{"compound": "PbSnSTe", "space_group": "P2_1/m", "system": "(010) surface, 8.6 Å thick", "method": "DFT-HSE06", "mean nearest-neighbor separation [Å]": 2.736, "film thickness t from the outermost nuclear positions [Å]": 6.808, "shortest nearest-neighbor distance [Å]": 2.580}
{"compound": "V5Se4", "space_group": "I4/m", "system": "(101) surface, 12.3 Å thick", "method": "DFT-r2SCAN", "remark": "doubtful: the cells may differ in a second way, such as a distortion that only some of them made, so their differences needn't come from the stated change", "mean nearest-neighbor separation [Å]": 2.463, "film thickness t from the outermost nuclear positions [Å]": 11.53}
{"compound": "WAl", "space_group": "P4/nmm", "system": "(001) surface, 11.6 Å film", "method": "DFT-r2SCAN", "mean nearest-neighbor separation [Å]": 2.692, "film thickness t from the outermost nuclear positions [Å]": 9.996, "shortest nearest-neighbor distance [Å]": 2.672}
{"compound": "BaMg2Sn2", "space_group": "P4/nmm", "system": "(100) surface, 9.7 Å film", "method": "DFT-r2SCAN", "mean nearest-neighbor separation [Å]": 3.019, "film thickness t from the outermost nuclear positions [Å]": 7.956, "shortest nearest-neighbor distance [Å]": 2.775}
{"compound": "TiVSn2S8", "space_group": "P2/m", "system": "2D sheet, 1 ML", "method": "r²SCAN+D3(BJ)", "mean nearest-neighbor separation [Å]": 2.444, "height difference Δz between the highest and lowest atoms [Å]": 2.899, "lattice parameter a [Å]": 6.223, "unit-cell edge length b [Å]": 7.008}
{"compound": "IrGeSe", "system": "(001)-oriented film, thickness t ≈ 14 Å (ordered-cell indices), S substitution at the outermost Se sites", "method": "DFT-PBEsol", "mean nearest-neighbor separation [Å]": 2.401, "height difference Δz between the highest and lowest atoms [Å]": 12.37, "nearest-neighbor distance between a substituted site and the rest of the film [Å]": 2.334}
{"compound": "Ca2PtAs2", "space_group": "C2/m", "system": "(110) surface, 7.9 Å thick", "method": "DFT-r2SCAN", "mean nearest-neighbor separation [Å]": 2.596, "film thickness t from the outermost nuclear positions [Å]": 6.801, "shortest nearest-neighbor distance [Å]": 2.370}
{"compound": "PdNiIn2", "space_group": "Fm-3m", "system": "(110) surface, 6.8 Å film", "method": "DFT-r2SCAN", "mean nearest-neighbor separation [Å]": 2.702, "film thickness t from the outermost nuclear positions [Å]": 4.825, "shortest nearest-neighbor distance [Å]": 2.599}